triclinic LiUO6P [#2] by r2SCAN meta-GGA -> electron DOS effective mass 25 m_0, CB effective density of states at 300 K 3.2e+21 cm⁻³, energy difference between the first and second conduction bands 0.16 eV, effective mass (holes) 4.9 m_0, hole DOS effective mass 4.6 m_0, NV (300 K) 2.5e+20 cm⁻³
tetragonal terbium platinum germanide TbPt2Ge2 [#129] by r2SCAN meta-GGA -> mean net atomic charge of Tb from Bader analysis 1.74 e, mean net atomic charge of Pt from Bader analysis -1.19 e, mean net atomic charge of Ge from Bader analysis 0.32 e
Cu3(PO4)2 [P-1] by r2SCAN meta-GGA -> zz component of the P electric-field-gradient tensor in its principal axis system -2.88 ×10²¹ V/m², P quadrupolar asymmetry parameter ηQ 0.55
trigonal cesium lithium nickel bromide Cs2LiNiBr6 [#164] by r2SCAN+U+rVV10 -> zz component of the Br electric-field-gradient tensor in its principal axis system 32.1 ×10²¹ V/m², Br quadrupolar asymmetry parameter ηQ 0.11, abs(CQ) for Br 240 MHz, Br NQR frequency ν_NQR (highest line) 120 MHz
orthorhombic IrLa5Ge2N [#36], recoil-free γ-ray resonance absorption by iridium-193 by r2SCAN meta-GGA -> Ir Mössbauer shift δ (w.r.t. Ir metal) 2.35 mm/s
orthorhombic Ni14CuGa intermetallic [#38] by r2SCAN meta-GGA -> DOS(EF) 1.07 per eV per atom
C11H17N5O5 [C2] by r2SCAN+rVV10 -> volume 8.4 Å³ per atom
CoTi2O5 [C2/c] by r2SCAN+U -> maximum sphere-projected spin moment 2.61 Bohr magnetons, energy of the lowest competing magnetic order relative to the lowest altermagnetic order -0.4 meV per magnetic atom